## CuO (cupric oxide) in P-1, (012) slab
r2SCAN+U+rVV10 results
remark: may be polar
surface energy γ: 1.48 J/m^2

## K2NiF4-type calcium orthogermanate
r²SCAN results
magnetic moment per atom: 0.00 μ_B/atom

## sulvanite Cu3NbTe4
r2SCAN+rVV10 results
shear modulus: 25 GPa
E: 62 GPa

## TaOBr3 (tantalum oxytribromide) in P42/mnm, N atom occupying an O lattice site (N_O)
the study of a defect (r2SCAN+rVV10, against HSE06's band edges) results
defect formation energy at mid-gap under the most favorable growth conditions: 2.17 eV

## Ge5O32Zr11 in P-4
HSE results
calculated bandgap energy: 5.58 eV

## I2Mg3Te2 in R-3m, H interstitial (H_i)
r2SCAN+rVV10, against HSE06's band edges results
donor CTL below the CB minimum: 0.73 eV
deepest defect level measured from the nearest band edge: 0.73 eV
formation energy of H_i⁺ at the VBM: 1.05 eV

## tetragonal rutile tin dioxide, neutral missing O atom (v_O), O-rich regime
r²SCAN results
energy of formation: 4.55 eV

## pyrochlore dysprosium ruthenate
r²SCAN results
remark: 4f moments left out; the magnetic order is undecided
highest magnetic moment on any atom: 1.17 μ_B
magnetization: 0.00 T